DFT results

We ran DFT (r2SCAN) on ordered Sn0.25Ge0.5Si0.25 [Pc, no. 7] and found that its bulk modulus is 68 GPa. We ran DFT-PBEsol on Zr5As3O [P63/mcm] and found that its bulk modulus is 160 GPa. We ran DFT-PBEsol on In3O4 [Fd-3m] and found that its bulk modulus is 135 GPa. We ran DFT (r2SCAN) on Ca3Cu2Ga9 [Immm, no. 71] and found that its bulk modulus is 68 GPa. We ran DFT (r2SCAN) on LaZrTaO6 [Pna21] and found that its bulk modulus is 168 GPa. We ran r²SCAN+rVV10 on N4O4 [P2_1/c, no. 14] and found that its bulk modulus is 7 GPa. We ran DFT-PBEsol on Be2Pt3Th [P6/mmm, no. 191] and found that its bulk modulus is 190 GPa. When B3Ru2 [P6_3/mmc, no. 194] is calculated with DFT (r2SCAN), the bulk modulus is 317 GPa. We ran DFT (r2SCAN) on CdSe2Sn [R-3m, no. 166] and found that its bulk modulus is 61 GPa. We ran DFT (r2SCAN) on B14Cd6O42TcZr7 [R-3, no. 148] and found that its bulk modulus is 143 GPa. We ran r²SCAN+rVV10 on ClF2Gd2O3Y [P-3m1, no. 164] and found that its bulk modulus is 72 GPa. We ran DFT (r2SCAN) on PtRu [P4/mmm, no. 123] and found that its bulk modulus is 298 GPa. When AgCa7Cl4Cu6O12 [Amm2, no. 38] is calculated with r²SCAN+rVV10, the bulk modulus is 89 GPa. We ran DFT-PBEsol on BiNi [Cmcm, no. 63] and found that its bulk modulus is 104 GPa. We ran r²SCAN+D4 on AlClTe3Ti [Pm, no. 6] and found that its bulk modulus is 15 GPa. We ran DFT (r2SCAN) on Co2Pt9 [P-3m1, no. 164] and found that its bulk modulus is 252 GPa. In the lab, Cu2O (Pn-3m) shows a bulk modulus of 105 GPa. When Cu2O [C2/m, no. 12] is calculated with r²SCAN+U+rVV10, the bulk modulus is 64 GPa. We ran DFT (r2SCAN) on BaLaN5OW2 [Cm, no. 8] and found that its bulk modulus is 125 GPa. We ran DFT (r2SCAN) on Bi2MgO4 [C2/m, no. 12] and found that its bulk modulus is 59 GPa. When Os2VAl [Fm-3m] is calculated with DFT (r2SCAN), the bulk modulus is 292 GPa. When Ca3La2O14Sb3 [C2/m, no. 12] is calculated with DFT (r2SCAN), the bulk modulus is 141 GPa. When La3Lu3MoSn2 [P-62m, no. 189] is calculated with DFT (r2SCAN), the bulk modulus is 60 GPa. We ran DFT (r2SCAN) on NiIrSi [F-43m] and found that its bulk modulus is 233 GPa. We ran DFT (r2SCAN) on AlBeGaGeN4 [I-4, no. 82] and found that its bulk modulus is 205 GPa.